Calculated properties

1. orthorhombic TaMoPt8 in Cmmm, orthorhombic: GGA-PBEsol formation energy -0.3 eV per atom
2. cubic Hf15Ru in Pm-3m, cubic: SG4 D(E) averaged from about 0.4 eV below to about 0.4 eV above E_F 1.373 states/eV per atom
3. tetragonal Ti2CoCu in P4/mmm, tetragonal, cell parameters taken from Ti2CoAu: GGA-PBEsol (remark: doubtful: it relaxed to a cell whose proportions differ from the given one's by over 8%) magnetization M 0.2 Bohr magnetons per atom
4. trigonal Sn2GeSeTe2 in P3m1, trigonal, -2% biaxial strain parallel to (0001): HSE12s calculated band-gap energy 0.2 eV
5. tetragonal Cd5OTe4 in I-4m2, tetragonal, -3.6% strain along [001], no Poisson relaxation: OFR2 calculated band-gap energy 0.7 eV
6. tetragonal K2MnCl4Br2 in I4/mmm, tetragonal, under uniaxial strain of -1.2% in the [001] direction: GGA-PBEsol length of lattice vector a 6.945 angstrom, c-axis lattice parameter 9.695 angstrom, crystallographic density D_x 3.087 g/cm3, average nearest-neighbor distance 2.560 angstrom, min. Br–1NN distance 2.431 angstrom, distance from bromine to the furthest atom in its first coordination sphere 2.431 angstrom
7. orthorhombic CdH2 in Pbcn, orthorhombic: WC CBM effective mass 0.24 mₑ
8. orthorhombic Ba2CaAs2 in Cmc2_1, orthorhombic: GGA-PBEsol formation energy -1.1 eV per atom